Calculated properties

formula; case; theory; remark; result
gaseous CoCp(C2Me2)⁻; doublet, anion of: (2-butyne)(cyclopentadienyl)cobalt; ωB97X-D3(BJ); -; "shortest central atom–ligand distance d(Co–C) 1.869 angstrom; maximum Co–C distance (central atom to ligand) 2.169 angstrom; C2Me2-Co-Cp angle 180 degrees"
amorphous In-Ga oxide (In:Ga = 1:2); "O atom (neighbours Ga at 1.85 Å (which has 4 O), In at 2.08 Å (5 O), In at 2.19 Å (6 O); 2.56 Å from the defect) at interstitial H (charge -1; as H on metal; nearest metals Ga at 1.5 Å, Ga at 2.8 Å, Ga at 3.0 Å, Ga at 3.3 Å and In at 3.4 Å)"; HSE06 ΔSCF on r2SCAN geometries; "not checked against measurements; a learned potential made the glass; usually not the lowest form at this charge; without the cell's charged background, about 0.2 eV higher per unit of positive charge"; O 1s XPS binding energy shift vs. the mean over O atoms in the defect-free film -0.55 eV